rock-salt zirconium(IV) carbide, (100) facet by r2SCAN meta-GGA => surface energy 1.7 J/m² [experiment: ZrC (Fm-3m): mean surface energy 0.9 J/m²]
Bi2Ba6O11 in P1, (001) facet by r2SCAN meta-GGA (remark: may be polar) => surface energy 0.7 J/m²
CdIn2GeAs4 in I-42m, (211) surface by r2SCAN+rVV10 => surface energy 0.8 J/m²
HfSnF6 in R-3, (01-12) surface by r2SCAN meta-GGA => surface energy 0.1 J/m²
SbAsSe3 in P31, (0001) facet by r2SCAN+rVV10 => surface energy 0.3 J/m²
BiTlRbF6 in P21/c, (100) facet by r2SCAN meta-GGA => surface energy 0.2 J/m²
NiAs-type CrSe in P63/mmc, (21-30) surface by r2SCAN+rVV10 => surface energy 0.8 J/m²
MoNbCa2O6 in P21/c, (110) facet by r2SCAN meta-GGA => surface energy 1.4 J/m²
Mo2AgAsS3 in Pm, (010) facet by r2SCAN+rVV10 => surface energy 1.4 J/m²
CdTb2Ge2 in P4/mbm, (221) facet by r2SCAN meta-GGA => surface energy 1.2 J/m²
spinel MgLu2Se4, (111) facet by r2SCAN meta-GGA => surface energy 0.8 J/m²
SnScLi in F-43m, (331) facet by r2SCAN meta-GGA (remark: perhaps lowered by a distortion) => surface energy 0.7 J/m²
Sr3As2 in R-3c, (11-26) surface by r2SCAN meta-GGA => surface energy 0.7 J/m²
calcium orthosilicate (Ca2SiO4) in Fd-3m, (110) facet by r2SCAN meta-GGA (remark: may be polar) => surface energy 2.0 J/m²
PtCo7 in Fm-3m, (110) facet by r2SCAN meta-GGA => surface energy 2.4 J/m²
MoFe2Ru3 in R-3m, (0001) surface by r2SCAN meta-GGA => surface energy 2.4 J/m²